* GeSi3C3Sn (P3m1): GGA-PBEsol formation energy per atom 0.3 eV/atom
* Ag2Br3 (R-3c): PET-OMAD-S (machine-learned potential) formation energy per atom -0.4 eV/atom
* La3ScO6 (P3m1): GGA-PBE (remark: doubtful: it includes the strain energy of another functional's geometry) formation energy per atom -3.3 eV/atom
* InAlN2 (P3m1): MACE-MPA-0 (machine-learned potential) formation energy per atom -0.6 eV/atom
* MoGa2B2 (Imm2): GGA-PBE formation energy per atom 0.2 eV/atom
* HgZnSe2 (P3m1): PBE+D3(BJ) formation energy per atom -0.4 eV/atom
* BiMn2SbO6 (Cmcm): PBE+U formation energy per atom -1.8 eV/atom
* Cs2SbNbO6 (P4/mmm): GGA-PBE formation energy per atom -1.7 eV/atom
* TaGe2Sb (R3m): GGA-PBEsol formation energy per atom 0.2 eV/atom
* Ba3Nb2SnO9 (Cmmm): GGA-PBE formation energy per atom -2.6 eV/atom
* Li18Si3Ge5 (P3m1): r2SCAN meta-GGA (remark: doubtful: it includes the strain energy of another functional's geometry) formation energy per atom -0.3 eV/atom
* VTiSi2 (Pmmm): PET-MAD-S 1.6 (machine-learned potential) formation energy per atom -0.4 eV/atom
* KLaHf2O6 (P4/mmm): MACE-MPA-0 (machine-learned potential) formation energy per atom -3.5 eV/atom
* Hg5S4Se (R3m): PET-OMAD-S (machine-learned potential) formation energy per atom -0.2 eV/atom
* CdHgSeTe (I-4m2): MACE-MPA-0 (machine-learned potential) formation energy per atom -0.4 eV/atom
* Ga3Al3PAs5 (P3m1): GGA-PBE formation energy per atom -0.4 eV/atom
* VMn2Si (Fm-3m): GGA-PBE (remark: doubtful: it includes the strain energy of another functional's geometry) formation energy per atom -0.5 eV/atom
* WTi3O8 (Cm): r2SCAN meta-GGA formation energy per atom -3.0 eV/atom
* WMoSe4 (Pm): DFT-LDA formation energy per atom -0.5 eV/atom
* GaAlCO (P3m1): PBE+D3(BJ) formation energy per atom -0.8 eV/atom
* MgZnO2 (Pm): GGA-PBE formation energy per atom -2.1 eV/atom
* LiPbAs (P42/mmc): PET-MAD-S 1.6 (machine-learned potential) formation energy per atom -0.3 eV/atom
* Li2LaIn (Fm-3m): GGA-PBE formation energy per atom -0.3 eV/atom
* ZrTiGe2 (P4/mmm): r2SCAN meta-GGA formation energy per atom -0.7 eV/atom
* Cd5Hg3Te8 (Cm): GGA-PBE formation energy per atom -0.4 eV/atom
* MgIn3 (P4/mmm), started as Cmmm: SevenNet-l3i5 (machine-learned potential) formation energy per atom 0.0 eV/atom
* W2MoSe9 (Cmmm): GGA-PBE (remark: doubtful: it includes the strain energy of another functional's geometry) formation energy per atom 0.1 eV/atom
* Ba2ZrSnO6 (Fm-3m): r2SCAN meta-GGA formation energy per atom -3.1 eV/atom
* ScTaO4 (P2_1): SevenNet-0+D3(BJ) (machine-learned potential) formation energy per atom -3.3 eV/atom
* AgAlMn2O6 (P4/mmm): GGA-PBE formation energy per atom -1.1 eV/atom
* Sn2GeSi2 (Imm2): PET-OMAD-S (machine-learned potential) formation energy per atom 0.1 eV/atom
* MgCd3Hg3Te7 (R3m): PET-OMat-S (machine-learned potential) formation energy per atom -0.4 eV/atom